First-principles data

MACE-MPA-0 (machine-learned potential) run on LaFe3Si2 (space group P6/mmm), -2.4% biaxial strain in the (0001) plane finished: volume = 15 Å³/atom